A neutral P vacancy (site 1 of 6) in GaB2P3 [Cm] (24-atom cell, from the pure elements) was studied in r²SCAN+rVV10 (remark: doubtful: the cell, or its vacuum, may be too small for this result), where its formation enthalpy equals 4.38 eV. Al₅GaIn₂N₈ [Cm, no. 8] was studied in DFT-HSE06, where its computed largest energy gap near the Fermi level equals 3.123 eV and its computed E_gap (HOMO-LUMO) equals 3.123 eV. Within DFT-PBEsol, MoPd₃Rh₅ [Imm2, no. 44] is found to have a density of electronic states g(E) within roughly 0.4 eV on either side of the Fermi level of 1.003 states/eV per atom and an excess enthalpy over a mechanical mixture of I4/mmm MoPd₈ and I4/mmm MoRh₈ of 45.03 meV per atom. Within DFT-r2SCAN, the neutral Ta vacancy (next to 14 Ta) in a sheet of Se₂Ta₅ (28-atom cell) is found to have a density of electronic states g(E) within roughly 0.4 eV on either side of the Fermi level of 0.670 states/eV per atom. The neutral Cu vacancy (6-fold site) in BiCu₇O₁₂ [Im-3, no. 204] (40-atom cell) was studied in DFT-PBEsol, where its density of electronic states g(E) within roughly 0.4 eV on either side of the Fermi level equals 0.599 states/eV per atom. A neutral Au antisite on the Ca site in AuCaPd [C2/m, no. 12] (36-atom cell, from the pure elements) was studied in DFT-r2SCAN, where its formation enthalpy equals 0.88 eV. Within r²SCAN+D3(BJ), a 2D slab of Bi₂I₂STe [Pm, no. 6] (3 layers) is found to have a CBM effective mass of 0.26 mₑ. A 2D slab of S₇SeSn₂Zr₂ [Pm, no. 6] (1 layer) was studied in DFT (LDA) (remark: doubtful: the gap is so narrow that the bands may be inverted), where its CBM effective mass equals 0.50 mₑ. Within DFT-HSE06, AlGaP₃Sc [C222, no. 21] is found to have a computed band gap of 2.27 eV. The (110) surface of Pb6S5Te [P2/m] (3.7 Å film) was studied in DFT-HSE06, where its nearest-neighbor distance averaged over all atoms equals 2.642 Å, its distance between the top and bottom atomic planes of the slab equals 3.249 Å and its shortest interatomic distance equals 2.517 Å. Within DFT-r2SCAN, the (10-11) facet of Ag₂Ca₄Ga [R-3m, no. 166] (8.8 Å film) is found to have a nearest-neighbor distance averaged over all atoms of 3.041 Å, a distance between the top and bottom atomic planes of the slab of 7.674 Å and a shortest interatomic distance of 3.000 Å. ScRh2Ni [P4/mmm] was studied in DFT-PBEsol, where its density of electronic states g(E) within roughly 0.4 eV on either side of the Fermi level equals 1.069 states/eV per atom. Within DFT-r2SCAN, the (001) facet of SiSn [P4₃22, no. 95] (7.4 Å film, hydrogen-capped) is found to have an ionization energy of 5.44 eV. Within DFT-r2SCAN, MgO₄Te [P2/c, no. 13] is found to have an average volume per atom of 10.9 Å³ per atom. GeLaNZn₂ [Cmcm, no. 63] was studied in DFT-r2SCAN, where its density of electronic states g(E) within roughly 0.4 eV on either side of the Fermi level equals 0.128 states/eV per atom. Within DFT-r2SCAN, a neutral Rh antisite on the La site in CaLaRh₂ [P4/mmm, no. 123] (32-atom cell) is found to have a mean radial shift ⟨Δr⟩ of the defect's first neighbours (negative if inward) of -0.164 Å and a largest displacement of a host atom of 0.211 Å.